First-principles data

Crystal & System & Theory & Remark & Result \\
\hline
Ni(EtCp)2 adsorbed on Ni-terminated δ-Ni2Si(100) (axes b < a < c) & - & detailed balance with unit sticking on rev-vdW-DF2 & this method missed its lab check on binding energies & log10 k$_{des}$(200 °C) in s⁻¹ -2.2; log10 k$_{des}$(300 °C) in s⁻¹ 1.6; log10 k$_{des}$(400 °C) in s⁻¹ 4.2 \\
beta-trisilicon tetranitride & point defect Cr$_{Si}$, net spin 3 μB at charge -1 and 4 μB at charge -2 & r²SCAN & such energies were too low in their lab check & E$_{em}$^vert (e⁻ capture, initial q = -1) 0.56 eV; vertical optical ionization energy, electron to the conduction band, initial charge state -2 1.94 eV; vertical PL energy, valence band hole captured by the defect at q = -2 3.05 eV; vertical excitation energy from the VBM to the defect level, initial charge state -1 4.43 eV \\
VOBr⁻ + O dissociation channel of isolated VO$_{2}$Br⁻ & - & ωB97M-V//ωB97X-D3(BJ) & not checked against measurements; unsure, as CCSD(T) disagrees & ΔE$_{diss}$(0 K) 6.41 eV \\
interstitial H in the W(110) subsurface & the most weakly bound atom of an adsorbed layer of 15.8 H atoms/nm² (9 per cell), with the others left on the surface, most stable site up to 2.15 Å deep & rev-vdW-DF2 & metastable, as a structure with another adatom moved lies lower & vibrational wavenumber of H in the frozen host (lowest of its three modes) 1079 cm^-1; ν$_{mid}$(H) (middle of 3 modes, fixed host) 1186 cm^-1; ν$_{max}$(H) (highest of 3 modes, fixed host) 1557 cm^-1 \\
aqueous cleavage of the Si-F bond of Si(OSiH3)3-F (a cluster model of fluorinated SiO2) by OH⁻ & 3 further explicit waters, etchant at 1 mol/L, associative path & ωB97M-V/SMD//B3LYP-D4 & this method missed its lab check & electronic energy ΔE of the prereaction complex referenced to the free reactants -38.8 kJ mol⁻¹; electronic energy of the adduct intermediate relative to the separated reactants -116.3 kJ mol⁻¹; electronic energy ΔE of the second TS (rupture of the Si–F bond) measured from the separated reactants -103.3 kJ mol⁻¹; electronic energy ΔE of the product complex referenced to the free reactants -108.2 kJ mol⁻¹ \\
nitrogen substituting for oxygen in amorphous indium zinc oxide with In:Zn = 2:1 & at an O site originally bonded to In at 2.07 Å, In at 2.15 Å, In at 2.23 Å, In at 2.52 Å & DD-PBE0 & a learned potential made the glass; not checked against measurements, and a related check on crystals missed; a single hole may be bound too weakly; one site in one model & E$_{c}$ − ε(1+/0) 0.20 eV; E$_{c}$ − ε(0/1−) 0.72 eV; ε(1+/0) − E$_{v}$ 2.43 eV; ε(0/1−) − E$_{v}$ 1.91 eV \\
gaseous SEt2 & - & PBE0-D3(BJ) & - & dipole moment 1.72 D; HOMO level -6.23 eV; calculated H-L gap 6.01 eV; ZPE 350.0 kJ mol⁻¹; S°_298 344 J/(mol K); calculated harmonic wavenumber of the strongest IR absorption band 3117 cm^-1 \\
non-crystalline HfO$_{2}$ with 6.7 surface OH groups per square nanometer & reaction Ru(cymene)(chd) → Ru(cymene)* + chd (Ru(cymene)(chd) = (1,3-cyclohexadiene)(p-cymene)ruthenium), 1.19 nm² cell & HSE06-D3(BJ)//r2SCAN+rVV10 & r2SCAN+rVV10 missed its lab check on barriers; a lower path may exist; crowded by its periodic images; one patch of a glass that a learned potential made & E$_{TS}$ − E$_{IS}$, with the adsorbed state as initial state (IS) 3.37 eV; ΔE$_{TS}$ (vs. separated reactants) 1.60 eV \\
silicon (100) surface, 2×1 dimer reconstruction, with one hydrogen atom on each dimer atom & reaction Si-H* + BuPO3H2 → Si-O2P(OH)Bu* + H2 (BuPO3H2 = butylphosphonic acid), 1.18 nm² cell & rev-vdW-DF2//r2SCAN+rVV10 & not checked against measurements & E(adsorbed products) − E(separated reactants) -1.06 eV; reaction energy from the separated reactants to the separated products -0.99 eV; energy required to desorb the gaseous product 0.07 eV \\
Hf$_{0.5}$Zr$_{0.5}$O$_{2}$ in the polar orthorhombic Pca2_1 structure doped with Sn at 6.25% of cation sites and containing uncompensated O vacancies at 1.56% of O sites & stress-free, one quasi-random Hf15Zr15Sn2O63 cell, single domain, axis 1 the long one and 3 along the polarization as counted from fluorite & GGA-PBEsol & not checked against measurements & elastic stiffness coefficient c11 (Voigt notation) 342 GPa; elastic stiffness coefficient c22 (Voigt notation) 359 GPa; elastic stiffness coefficient c33 (Voigt notation) 357 GPa; elastic stiffness coefficient c23 (Voigt notation) 118 GPa; elastic stiffness coefficient c13 (Voigt notation) 99 GPa; elastic stiffness coefficient c12 (Voigt notation) 130 GPa \\
the reaction Pt(MeCp)(CH3)3* → Pt(CH3)3* + (MeCp)* on Pt(111) & - & harmonic transition-state theory on optB88-vdW//rev-vdW-DF2 & the same calculation in rev-vdW-DF2 missed its lab check on barriers & log10 of the forward rate coefficient in s⁻¹ at 200 °C 8.6; log10 of the forward rate coefficient in s⁻¹ at 300 °C 9.3; log10 of the forward rate coefficient in s⁻¹ at 400 °C 9.8; common logarithm of the rate constant of the back reaction in s⁻¹ per site, at 300 °C and unit coverages -9.5; log10 of the probability of reaction per surface impingement from the gas at 300 °C 0.0 \\
zinc monoxide (ZnO) & point defect C$_{O}$, charge +1, spin 3/2, about C3v symmetry, nucleus: Zn with 4 O at 1.96 to 1.98 Å, 3.8 Å from the atom with the most spin, mean of 3 alike & DD-PBE0 on HSE06 geometries & this charge is never the stable one; the isotropic part lacks core polarization & isotropic hyperfine coupling constant of ⁶⁷Zn -0.73 MHz; axial component (A∥ − A$_{iso}$)/2 of the ⁶⁷Zn hyperfine tensor 0.06 MHz \\
the gas-phase dissociative ionization e⁻ + AsO2H → AsO2 + H⁺ + 2 e⁻ & - & r2SCAN-D4//ωB97X-D3(BJ) & not checked against measurements & thermochemical threshold at 0 K 15.89 eV \\
hcp-Ru STGB (10-12)[1-210] with W solute & substituting for Ru 3.4 Å from the boundary plane, one solute atom per 0.69 nm² & r²SCAN & this method missed its lab check & dopant or impurity segregation energy, bulk Ru substitutional site as zero (negative if trapped) -0.07 eV \\
substitutional Sn at the Rh site 4.3 Å below the Al/Rh-terminated RhAl(110) surface & - & rev-vdW-DF2 & this method missed its lab check on pure metals & energy to substitute tin for rhodium, with solid α-tin and solid rhodium as reservoirs 4.43 eV \\
gaseous AsMe2(NCO) & name: (isocyanato)dimethylarsine & ωB97X-D3(BJ) & - & net atomic charge of arsenic in the Hirshfeld scheme 0.30 e; Hirshfeld charge on each CH3 ligand -0.03 e; Hirshfeld charge on the isocyanato ligand -0.24 e \\
N$_{2}$_ads on iridium (211) & - & detailed balance with unit sticking on optB88-vdW//rev-vdW-DF2 & the same calculation in rev-vdW-DF2 missed its lab check on binding energies & log10 k$_{des}$(200 °C) in s⁻¹ 5.7; log10 k$_{des}$(300 °C) in s⁻¹ 7.3; log10 k$_{des}$(400 °C) in s⁻¹ 8.4 \\
gaseous Ti(C5Me5)(OMe)⁺ & doublet, cation of: methoxo(pentamethylcyclopentadienyl)titanium & ωB97X-D3(BJ) & - & net atomic charge of titanium in the Hirshfeld scheme 0.71 e; Hirshfeld charge on the pentamethylcyclopentadienyl ligand 0.39 e; charge on the MeO ligand from Hirshfeld population analysis -0.10 e; spin population (Hirshfeld) of the titanium atom 0.96; Hirshfeld spin population on the pentamethylcyclopentadienyl ligand 0.05; Hirshfeld spin population on the methoxy ligand -0.01 \\
the gas-phase dissociation GeCl3(OCH2CF3) → GeCl3 + OCH2CF3 & - & PBE0-D3(BJ)//ωB97X-D3(BJ) & not checked against measurements & 0 K bond dissociation energy 3.41 eV \\
Mo adatom on a free-standing 1T-HfSe$_{2}$ monolayer with a nearest-neighbour Se divacancy across the layer, one vacancy in the top and one in the bottom face & - & r2SCAN+rVV10 & this method missed its lab check; may not be converged; includes a lasting relaxation of the sheet; the empty opening is metastable & saddle-point energy for permeation relative to the free atom -2.67 eV; transition-state energy of through-layer migration, bulk molybdenum as reference 3.32 eV; energy relative to an adatom on the pristine sheet at the transition state for passing through 0.06 eV \\
gaseous W(C6H6)⁺ & doublet, cation of: (benzene)tungsten & ωB97X-D3(BJ) & - & W–C distance (center to ligand) 2.150 Å \\
wurtzite GaN with 4.17% Nd on the cation sublattice & stress-free, one quasi-random Ga46Nd2N48 cell, uniform polarization reversal through the layered hexagonal structure & GGA-PBEsol & not checked against measurements & ferroelectric switching barrier 438.8 meV per formula unit; total energy change on polarization reversal with the dopant configuration frozen 0.0 meV per formula unit; ½ΔP on switching, c-axis component 130.6 μC/cm2 \\
wurtzite cadmium(II) selenide & point defect Co$_{i}$ & DD-RSH-CAM & a lower state may be missing; this method missed its lab check on levels & zero-phonon line energy E$_{ZPL}$ for capture of a hole by the defect with charge +1 1.92 eV; reorganisation energy λ for hole capture by a centre of charge +1 0.61 eV; emission maximum assuming radiative hole capture by a center of charge +1 1.32 eV; emission bandwidth at room temperature for hole capture by a center of charge +1 0.42 eV \\
low-density amorphous InGaZnO$_{4}$ (5.24 g/cm³) & O atom (of a hydroxyl; neighbours Ga at 1.86 Å (which has 4 O), Zn at 1.92 Å (4 O); H at 0.982 Å; 0.98 Å from the defect) at interstitial H (charge +1; as a hydroxyl; nearest metals Ga at 2.4 Å, Zn at 2.4 Å, In at 3.1 Å, Ga at 3.3 Å and Ga at 3.3 Å) & HSE06 on r2SCAN geometries & such values missed their lab check; a learned potential made the glass & electric quadrupole coupling constant C_Q of the O-17 nucleus 6.84 MHz; quadrupole asymmetry parameter η 0.75 \\